Simulation summary

[r2SCAN0] triclinic Mo3 S3 Se5 W1 [P1], point defect v(Se)^0 (site 1 of 5), 24-site supercell: computed widest gap near the Fermi level = 1.369 eV, computed gap between filled and empty levels = 1.369 eV
[B3LYP] monoclinic manganese metagermanate, point defect Sb(Ge), sublattice concentration 1/8 (remark: not the ground state; doubtful): computed widest gap near the Fermi level = 1.771 eV
[HLE17] rhombohedral AlCl3 (aluminium trichloride) [R-3], point defect v(Cl)^0, 32-site supercell: computed widest gap near the Fermi level = 2.841 eV, computed gap between filled and empty levels = 2.363 eV
[PBE0] trigonal Ge8 Si7 Sn1 [P3m1]: computed widest gap near the Fermi level = 1.412 eV, computed gap between filled and empty levels = 1.412 eV